First-principles data

## B3P2Sb (P3m1), Te at the P position (site 4 of 4), 1-in-16 replacement
SevenNet-l3i5 (machine-learned potential) results
substitutional energy: 1.49 eV

## La2Ag4ZnAl3 (C222), Si substituting for Al (4-fold site), 1 in 9
r2SCAN+D3(BJ)-ATM+SOC results
remark: doubtful: it includes the strain energy of another functional's geometry
substitutional energy: -0.10 eV

## Ca3Ga4Al2 (C2/m), (010) surface, 4.4-Å-thick slab
DFT (LDA) results
workfunction: 2.67 eV

## BaMgAgGa (R3m)
DFT (PBEsol) results
Debye temperature (elastic): 184.7 K

## K3ZnH5 (I4/mcm)
PBEsol+D3 results
hole effective mass (harmonic mean over directions): 1.422 mₑ

## CoNi3Cu2 (P4mm), (110) surface, 3.5-Å-thick slab
DFT (LDA) results
workfunction: 5.03 eV

## Ag5Al2 (R-3m), (0001) surface, 15.8-Å-thick slab
DFT (r2SCAN) results
DOS within ~0.2 eV of E_F: 0.267 states/eV per atom

## MnAlSi (P4/nmm), (001) surface, 22.8 Å film
DFT (r2SCAN) results
DOS within ~0.2 eV of E_F: 0.352 states/eV per atom
spin polarisation near the Fermi level: 27.53 %
largest single-site spin moment (m_max): 2.384 μB

## Cu2CdSiS2Te2 (Fmm2)
hybrid DFT (HSE06) results
formation enthalpy: -0.43 eV/atom

## Co2Ni (I4/mmm)
MEAM (force field) results
average volume per atom: 11.0 Å3/atom

## Li3Ag4Au4 (Cm)
DFT (r2SCAN) results
average distance between Au and its 12 nearest neighbours: 2.855 Å
average distance between Ag and its 12 nearest neighbours: 2.857 Å

## ordered Cd0.25Hg0.25Zn0.5Te (Pm), I at the Te position (next to 2 Cd, 1 Hg and 1 Zn), 1-in-16 replacement
DFT (r2SCAN) results
unit-cell edge length a: 7.469 Å
b: 4.491 Å
c-axis lattice parameter: 7.727 Å
average distance from the dopant site to its 4 nearest neighbors: 3.036 Å
relative change in volume per atom: 1.657 %

## ordered InP0.5As0.5 (Pca21), (100) surface, 10.9-Å-thick slab
HISS results
EA: 4.24 eV

## ordered CrTeBr0.5I0.5 (Pmm2), freestanding sheet, 1 ML
DFT (LDA) results
remark: doubtful: it includes the strain energy of another functional's geometry
formation enthalpy: -0.28 eV/atom

## BaHSI (P63mc)
DFT (PBEsol) results
unit-cell edge length a: 5.185 Å
c-axis lattice parameter: 11.10 Å

## TiCoSi (P-62m), Ag substituting for Ti, 1 in 9
MACE-MPA-0 (machine-learned potential) results
substitutional energy: 2.63 eV

## Ga2Al3Sb4P (Cm)
DFT (PBEsol) results
hole effective mass (harmonic mean over directions): 0.126 mₑ
formation energy referenced to the Cm phases of Ga2Al3Sb5 and Ga2Al3P5: 33.34 meV/atom

## Ti4SnPN2 (P-6m2)
rev-vdW-DF2 results
calculated E_gap: 0.00 eV

## CaSnTeO6 (P312), (11-20) surface, 10.6-Å-thick slab
DFT (r2SCAN) results
ionisation energy: 7.20 eV

## A-type lanthanum oxide
hybrid DFT (HSE06) results
electron effective mass: 1.02 mₑ

## cubic palladium diselenide, Ca at the Pd position, 1-in-16 replacement
DFT (PBEsol) results
DOS within ~0.4 eV of E_F: 0.543 states/eV per atom

## NaLi2CoF6 (R3)
PBEsol0 results
remark: doubtful
calculated maximum gap around the Fermi energy: 4.620 eV

## RhPt2Zn (I4/mmm), neutral Pt monovacancy, 32 atoms/cell
DFT (r2SCAN) results
mean radial shift ⟨Δr⟩ of the defect's first neighbours (negative if inward): -0.050 Å
displacement d_max of the most displaced host atom: 0.082 Å

## Ti2Ni (Fd-3m), As substituting for Ni, 1 in 8
r2SCAN+rVV10 results
DOS within ~0.4 eV of E_F: 1.175 states/eV per atom

## L12-ordered CoPt3, vanadium at the Co position, 1-in-8 replacement
DFT (LDA) results
DOS within ~0.4 eV of E_F: 1.389 states/eV per atom
spin polarisation near the Fermi level: -38.22 %
net magnetic moment of the simulation cell (spin only): 16.92 μB
largest single-site spin moment (m_max): 1.844 μB

## Ti2TaNbC3 (R3m), neutral Ta monovacancy, 28-atom supercell, elemental reference states
mBEEF results
remark: doubtful: it includes the strain energy of another functional's geometry
ΔE_f: 5.68 eV

## Ge2Bi2Te5 (R3m), Al substituting for Ge (site 2 of 2), 1 in 8
hybrid DFT (HSE06) results
remark: doubtful: it includes the strain energy of another functional's geometry
substitutional energy: -0.20 eV

## Hf2CoAl8 (P4/mmm), neutral Al monovacancy (site 2 of 3), 33-atom supercell, elemental reference states
PET-MAD-S 1.6 (machine-learned potential) results
ΔE_f: 1.67 eV

## Sr2LaLuF10 (C2)
DFT (r2SCAN) results
remark: doubtful: the cell and its end members may not have kept one structure
formation energy referenced to the C2/c phases of SrLuF5 and SrLaF5: 8.982 meV/atom

## V4InGaC2 (P-6m2), (11-20) surface, 7.4 Å film
DFT (r2SCAN) results
surface energy: 2.53 J/m2

## AgPbAsS3 (P21/c), (001) surface, 7.2 Å film
hybrid DFT (HSE06) results
surface energy: 0.21 J/m2

## ZrSSe (P63mc), neutral Se monovacancy, 24-atom supercell, elemental reference states
r2SCAN+rVV10 results
remark: doubtful: it includes the strain energy of another functional's geometry
ΔE_f: 3.71 eV